Simulation summary

formula & space group & theory & result \\
\hline
LiLu(CO$_3$)$_2$ & R$\bar{3}$ & r2SCAN & distance to the next valence band 0.19 eV \\
Mn$_2$CoB$_2$ & P4/mbm & r2SCAN & mean Bader charge (Mn) 0.80 e; mean Bader charge (Co) -0.01 e; mean Bader charge (B) -0.79 e \\
La5Fe2Bi & Fmmm & r2SCAN & bulk modulus 40 GPa \\
C$_8$H$_{16}$CuN$_2$O$_5$ & Pmmn & r2SCAN+rVV10 & nearest neighbours (H–O) 0.98 Å; nearest neighbours (H–C) 1.09 Å; nearest neighbours (C–O) 1.24 Å; nearest neighbours (N–C) 1.48 Å; nearest neighbours (Cu–O) 1.96 Å \\
VPdAu & I4mm & r2SCAN + SOC & magnetic anisotropy constant 0.64 MJ/m³; magnetic anisotropy energy 0.19 meV per magnetic atom \\
GaHfF$_5$ & C2/c & r2SCAN & mean Bader charge (Ga) 0.92 e; mean Bader charge (Hf) 2.92 e; mean Bader charge (F) -0.77 e \\
CsAcGeO$_4$ & P2$_1$/m & r2SCAN & electron mass (at 8° from the normal to the ab plane) 0.43 m_e; electron mass (across that direction) 0.41 m_e \\
SrLaMg$_2$Ni & P4/mmm & r2SCAN & electrons per atom (filled shells, La 5d) 3.1; band centre from the Fermi level (filled shells, La 5d) -1.75 eV; electrons per atom (filled shells, La 4f) 0.2; band centre from the Fermi level (filled shells, La 4f) -1.53 eV; electrons per atom (filled shells, Ni 3d) 9.0; band centre from the Fermi level (filled shells, Ni 3d) -2.26 eV \\